Computed values

rVV10 gives a phosphorus atom occupying an oxygen lattice site (PO) (3-fold site) in monoclinic LiH$_{3}$O$_{2}$ in C2/m, no. 12 (sublattice concentration 1/16) a net spin moment of the cell of 1 μB and a largest spin moment on one atom of 0.113 μB.
HSE06 gives Sb substituting for Ta in Ba2TaRuO6 in Fm-3m (1 in 4) a net spin moment of the cell of 4 μB and a largest spin moment on one atom of 0.839 μB.